Computed values

[r2SCAN] wurtzite GaN in P63mc, Re on Ga's site, charge 0 (remark: such values missed their lab check, which had only other elements): Ga 2p binding-energy shift from the defect-free crystal in the initial-state approximation (average of 3 atoms 3.1 Å from the defect center) = -0.01 eV, Ga 2p binding-energy shift from the defect-free crystal in the initial-state approximation (average of 6 atoms 3.2 Å from the defect center) = 0.01 eV, Ga 2p binding-energy shift from the defect-free crystal in the initial-state approximation (average of 2 atoms 3.3 Å from the defect center) = -0.08 eV, defect-induced change in the 2p binding energy of one gallium atom 5.0 Å from the center of the defect (initial-state model, relative to the perfect crystal) = 0.14 eV